DFT results

1. hexagonal HfZrN2(11-20) surface (space group P-6m2, #187), t_film = 9.4 Å: DFT-PBE density of states within about 0.2 eV of the Fermi level 0.508 states/eV per atom
2. WC-type NbN (space group P-6m2): DFT (LDA) density of states within about 0.2 eV of the Fermi level 0.121 states/eV per atom
3. CuAl (space group P4/mmm), (110) surface, 8.2 Å film: RPBE+D3 density of states within about 0.2 eV of the Fermi level 0.383 states/eV per atom
4. orthorhombic AuCuSn2(001) surface (space group Pnnm, #58), t_film = 6.5 Å: SCAN density of states within about 0.2 eV of the Fermi level 0.645 states/eV per atom
5. O'3-sodium nickel dioxide(100) surface (space group C2/m, #12), t_film = 7.5 Å: DFT-r2SCAN (remark: doubtful: the cell's symmetry or starting geometry may have kept it from a lower structure) density of states within about 0.2 eV of the Fermi level 0.176 states/eV per atom, spin polarisation near the Fermi level -99.98 %
6. YTaGa6 (space group I4mm), (100) surface, 4.0 Å film: DFT-r2SCAN (remark: doubtful: the cells may differ in a second way, such as a distortion that only some of them made, so their differences needn't come from the stated change) density of states within about 0.2 eV of the Fermi level 0.517 states/eV per atom
7. monoclinic Al2Cu(001) surface (space group P2/m, #10), t_film = 19.7 Å: DFT-PBEsol density of states within about 0.2 eV of the Fermi level 0.340 states/eV per atom
8. Pb (space group Fm-3m): PW91 density of states within about 0.2 eV of the Fermi level 0.493 states/eV per atom, mean Fermi velocity 14.24 10⁵ m/s
9. trigonal EuCd2As2(0001) surface (space group P-3m1, #164), t_film = 7.1 Å: DFT-PBEsol (remark: doubtful) density of states within about 0.2 eV of the Fermi level 0.350 states/eV per atom, spin polarisation near the Fermi level 91.06 %
10. α-moly disilicide (space group I4/mmm, #139): rVV10 density of states within about 0.2 eV of the Fermi level 0.085 states/eV per atom
11. orthorhombic PtNiGeSi(100) surface (space group Pmn21, #31), t_film = 7.0 Å: DFT-PBEsol density of states within about 0.2 eV of the Fermi level 0.471 states/eV per atom
12. orthorhombic Fe2PtNi(110) surface (space group Pmmm, #47), t_film = 8.5 Å: DFT-PBEsol density of states within about 0.2 eV of the Fermi level 0.882 states/eV per atom, spin polarisation near the Fermi level -57.85 %, largest spin moment on one atom 2.862 μB